DFT results

## bare bixbyite Y2O3(111), etch step *Y + *OH + HBr(g) → *Y-Br + H2O(g) (HBr turning OH into H2O; once the site has reacted with 1 HBr), 1.94 nm² cell
r2SCAN+rVV10 results
remark: charges from the smooth valence density
Bader charge of the reacting O atom at the transition state: -1.37 e
Bader charge of the reacting Br atom at the transition state: -0.46 e
Bader charge of the reacting H atom at the transition state: 0.35 e